DFT results

A (11-20) slab of GaInAg2Y4 (space group R-3m) (thickness t = 5.1 Å) was studied in r2SCAN+D3(BJ)-ATM, where its theoretical band-gap energy equals 0.0 eV.
Rh2O3(II)-type Ga2O3 was studied in HSEsol, where its theoretical band-gap energy equals 4.3 eV. Experimentally, Ga2O3 (β, C2/m) has a band gap of 4.85 eV.
Within HSE06, the (110) surface of Sc5Pt4Zn (space group P4/mmm) (9.4 Å film) is found to have a theoretical band-gap energy of 0.0 eV.
ordered PbS0.75Se0.25 (space group Pmmn) was studied in HSE12, where its theoretical band-gap energy equals 1.0 eV.
Within HISS, ordered In0.4Al0.6N (space group C2) is found to have a theoretical band-gap energy of 3.8 eV.
A (010) slab of Ni2Y3Si2 (space group Immm) (thickness t = 6.1 Å) was studied in HSE06, where its theoretical band-gap energy equals 0.0 eV.
Within HSE06, a (11-20) slab of AlGa3PAs3 (space group P3m1) (thickness t = 9.9 Å) is found to have a theoretical band-gap energy of 2.0 eV.
A (11-20) slab of MoZnN2 (space group P63/mmc) (thickness t = 4.3 Å) was studied in r2SCAN+rVV10, where its theoretical band-gap energy equals 0.3 eV.
Within PBEsol, the (001) surface of ferberite (FeWO4) (space group P2/c) (7.4 Å film) is found to have a theoretical band-gap energy of 0.0 eV.
The (010) surface of Au3In5Sb (space group Imm2) (13.9 Å film) was studied in HSE06, where its theoretical band-gap energy equals 0.0 eV.
Within r2SCAN+D3(BJ), a sheet of Ta3Te2 (space group I4/mmm) (2L) is found to have a theoretical band-gap energy of 0.0 eV.
Within LDA, a sheet of Ga2Se3 (space group C2/m) (number of layers: 1) is found to have a theoretical band-gap energy of 1.1 eV. Measurements on bulk Ga2Se3 (phase not stated) find a band gap of 1.9 eV.